Simulation summary

* Al(C2H5)3 adsorbed on the Al-terminated (100) face of RuAl after preadsorption of 1.9 PF3 species per nm², in-plane cell area 1.07 nm²: rev-vdW-DF2 (remark: an adsorbed state may be short-lived) net Bader charge of the adsorbate -0.27 e, change in work function due to adsorption -0.53 eV, highest-frequency harmonic mode of the adsorbate 3013 1/cm